Calculated properties

At the r²SCAN with semicore states level, a Zn atom (bonded to 4 O at 1.88 to 2.17 Å) in a-InGaZnO4 (cooling rate 270 K/ps) (pristine, quenched model 1) (remark: such values missed their lab check; a learned potential made the glass; the sign means little, as η is near 1) shows a quadrupole coupling C_Q of ⁶⁷Zn of 40.6 MHz.